* RuTi₂Si₂ [P4/mbm, no. 127]: r2SCAN meta-GGA volume 15 Å³/atom
* SnIn₂CdAs₃P [Cc, no. 9]: r2SCAN meta-GGA density 5.360 g/cm³, mean distance to the nearest neighbour 2.587 Å, lattice constant a 12.14 Å, lattice constant b 8.567 Å, lattice constant c 8.539 Å, β of the conventional cell 90.09 °
* AgSbSe [Pnma], +0.8% uniaxial strain along [001]: DFT (PBEsol) energy relative to the unstrained cell 0.137 meV/atom, uniaxial stress, positive in tension 0.199 GPa
* NiAg [Pmma]: r2SCAN meta-GGA volume 14 Å³/atom
* ScY₄LaO₉ [Cm, no. 8]: r2SCAN meta-GGA mean distance from the Sc site to its 6 nearest neighbours 2.220 Å
* In₂AgNi₂ [P3m1, no. 156]: DFT-LDA density of states within about 0.2 eV of the Fermi level 0.563 states/eV per atom
* InAlAs2 [P3m1], -1% biaxial strain in the (11-20) plane: HSE06 hybrid DFT lattice constant a 4.128 Å, lattice constant c 6.770 Å, density 4.807 g/cm³, mean distance to the nearest neighbour 2.489 Å, shortest distance from As to its first shell of neighbours 2.442 Å, longest distance from As to its first shell of neighbours 2.626 Å
* In₃Pd₂RhY₂La [Amm2, no. 38]: MACE-MPA-0 (machine-learned potential) shear modulus (Hill average) 26.29 GPa, Young's modulus (Hill average) 71.14 GPa, Poisson's ratio (Hill average) 0.353, longitudinal speed of sound in a polycrystal 3.839 km/s, transverse speed of sound in a polycrystal 1.829 km/s, elastic Debye temperature 215.6 K